Q: What does r2SCAN meta-GGA give for orthorhombic BeSiS<sub>3</sub> (Pmna)?
A: The density is 2.29 g/cm³, the energy above competing phases is 32 meV/atom and the cohesive energy is 4.38 eV/atom.

Q: What does r2SCAN+rVV10 give for Na3SbSeS3 (R3c)?
A: The density is 3.22 g/cm³, the energy above competing phases is -1 meV/atom and the cohesive energy is 3.19 eV/atom.

Q: What does r2SCAN meta-GGA give for triclinic Os3GaAlSi3 (P-1, #2) (temperature: 300)?
A: The lattice thermal conductivity along c at 300 K by the Boltzmann equation in r2SCAN is 8.15 W/(m K).

Q: What does HSE06+D3 give for rhombohedral MgAl<sub>2</sub>S<sub>4</sub> (magnesium thioaluminate) (R-3m)?
A: The formation energy is -1.34 eV per atom.